Simulation summary

Germanium on the thallium site in Tl2Pt2O7 [Fd-3m] (sublattice concentration 1/8) was studied in MS1 (remark: doubtful: it includes the strain energy of another functional's geometry), where its substitution energy equals -0.73 eV. Within SOGGA, silver on the palladium site in Mg5PdZn2 [Fmmm] (sublattice concentration 1/4) is found to have a substitution energy of 0.82 eV. Within DFT-PBEsol, selenium on the nitrogen site in antiperovskite tetracobalt nitride (sublattice concentration 1/8) (remark: doubtful: a label or description may not fit the structure that was computed) is found to have a substitution energy of 3.08 eV. Within DFT-r2SCAN, nitrogen on the oxygen site (site 8 of 8) in HfNbTi2O8 [Pmm2] (sublattice concentration 1/16) is found to have a substitution energy of 3.04 eV. Hafnium on the yttrium site in MgY2Sn9 [P4/mmm] (sublattice concentration 1/4) was studied in DFT-r2SCAN, where its substitution energy equals 2.05 eV. Au substituting for Pd in Pd2B [Pnnm] (1 in 16) was studied in r2SCAN+SOC (remark: doubtful: it includes the strain energy of another functional's geometry), where its substitution energy equals 0.98 eV. Within DFT-r2SCAN, chlorine on the sulfur site (site 2 of 2) in Cd2Zn2S3Se [Fmm2] (sublattice concentration 1/12) is found to have a substitution energy of 1.14 eV. Gold on the tantalum site (12-fold site) in Ta3B2 [P4/mbm] (sublattice concentration 1/18) was studied in GAM (remark: doubtful: it includes the strain energy of another functional's geometry), where its substitution energy equals 2.28 eV. Potassium on the cesium site in CsZn4P3 [P4/mmm] (sublattice concentration 1/4) was studied in DFT-HSE06, where its substitution energy equals 0.19 eV. Within vdW-DF, nitrogen on the oxygen site (site 2 of 3) in Ba2Ir3O8 [C2/m] (sublattice concentration 1/16) (remark: doubtful: it includes the strain energy of another functional's geometry) is found to have a substitution energy of 2.35 eV. Within r2SCAN+D4, As substituting for Te (site 4 of 5) in Cd2Zn3Te5 [R3m] (1 in 20) is found to have a substitution energy of 1.41 eV. Within r2SCAN+rVV10, manganese on the iridium site in IrCoPt [I4mm] (sublattice concentration 1/18) (remark: doubtful: it includes the strain energy of another functional's geometry) is found to have a substitution energy of -1.02 eV. In substituting for Cd in Cu2CdSnTe4 [I-42m] (1 in 4) was studied in DFT-HSE06 (remark: doubtful: it includes the strain energy of another functional's geometry), where its substitution energy equals 0.76 eV. Within BEEF-vdW, tin on the antimony site (site 2 of 2) in Y5ScSb6 [C2/m] (sublattice concentration 1/18) (remark: doubtful: it includes the strain energy of another functional's geometry) is found to have a substitution energy of 1.28 eV. Ga substituting for Zn (site 3 of 3) in Hg2Zn3S5 [Cm] (1 in 9) was studied in PET-MAD-S 1.6 (machine-learned potential), where its substitution energy equals 0.47 eV. Within r2SCAN+rVV10, silicon on the phosphorus site (site 4 of 6) in In6AlP6As [P1] (sublattice concentration 1/12) is found to have a substitution energy of 2.16 eV.